Simulation summary

CoNi<sub>4</sub>Al<sub>5</sub> (P4/m) | vdW-DF-cx | net moment 0.00 μB/atom
InAlN2 (Pna21), (010) surface, 10.0 Å film | DFT (r2SCAN) | mean distance to the nearest neighbour 1.915 Å | distance between the film's outermost nuclei 8.586 Å | shortest distance between two atoms 1.782 Å
Al<sub>4</sub>P<sub>3</sub>As (Amm2), neutral vacant P site (Va<sub>P</sub>) (site 2 of 2), under -1.2% of biaxial strain in the (001) plane, 32-atom cell, from the pure elements | PBE+D3 (remark: doubtful: it includes the strain energy of another functional's geometry) | defect formation energy 4.07 eV
(001) delta-TiN surface, 4.2 Å film | DFT (r2SCAN) (remark: doubtful: it includes the strain energy of another functional's geometry) | surface energy 1.45 J/m2
w-BN, neutral native N interstitial (N<sub>i</sub>), 36-atom cell, B-rich | DFT-PBE (remark: doubtful: it includes the strain energy of another functional's geometry) | defect formation energy 12.11 eV
FeCo<sub>2</sub>Ni (I-4m2), neutral vacant Co site (Va<sub>Co</sub>) (site 1 of 2), 32-atom cell | DFT-PBE | density of states within about 0.4 eV of the Fermi level 1.017 states/eV per atom | spin polarisation near the Fermi level -47.05 % | net spin moment of the cell 49.27 μB | largest spin moment on one atom 2.643 μB
HfZrS<sub>2</sub>Se<sub>2</sub> (Cm) | r2SCAN+D3(BJ) | volume 23.9 Å³/atom
Mo3Ni2 (C2/m) | DFT-PBE | density 9.800 g/cm³ | mean distance to the nearest neighbour 2.553 Å | lattice constant a 12.54 Å | lattice constant b 4.283 Å | lattice constant c 2.607 Å | β of the conventional cell 101.3 °
WMoSe<sub>2</sub>Te<sub>2</sub> (Cm), ultrathin sheet, 1 layer | rev-vdW-DF2 | computed smallest direct gap 1.281 eV
(010) Zn<sub>2</sub>SnO<sub>4</sub> surface (Pbam), 14.6 Å film | SevenNet-l3i5 (machine-learned potential) | surface energy 0.41 J/m2
BeZn2S3 (P3m1), neutral Be interstitial, 24-atom cell | HSE06@PBE | computed widest gap near the Fermi level 1.956 eV | computed gap between filled and empty levels 1.956 eV
filled skutterudite LaFe<sub>4</sub>Sb<sub>12</sub>, neutral interstitial B (B<sub>i</sub>), 34-atom cell | DFT-PBEsol | density of states within about 0.4 eV of the Fermi level 0.268 states/eV per atom | spin polarisation near the Fermi level 4.23 %